Computed values

| Formula | Symmetry | Case | Method | Result |
|---|---|---|---|---|
| rhombohedral PbSnI6 | R3 | [1-100], [0001] shear strain component = +0.75% | PBE+D3(BJ) | mean distance to the nearest neighbour 2.946 Å; shortest distance from Sn to its first shell of neighbours 2.904 Å; longest distance from Sn to its first shell of neighbours 2.920 Å |
| hexagonal ZrMoS4 | P-6m2 | ε_biax = -2.4% in the (0001) plane | DFT-LDA | energy relative to the unstrained cell 17.43 meV/atom; mean in-plane stress, positive in tension -6.240 GPa |
| trigonal TaMoSTe3 | P3m1 | - | rev-vdW-DF2 | volume 24.2 Å³/atom |
| rhombohedral NaLiNb2O6 | R3 | - | GGA-PBE | hole mass (harmonic mean over directions) 2.891 m_e |